Computed values

Calculations on YRuGa4 (space group P21/m) with r²SCAN yield a ΔEf of -0.5 eV/atom.
With r²SCAN, we obtain for Al3AuPtNiZr3 (space group P-6, #174) a ΔEf of -0.9 eV/atom.
With r²SCAN, we obtain for NpLaF6 (space group Imm2, #44) a ΔEf of -4.3 eV/atom.
With r²SCAN, we obtain for Zn2CuLa (space group F-43m, #216) a ΔEf of -0.2 eV/atom.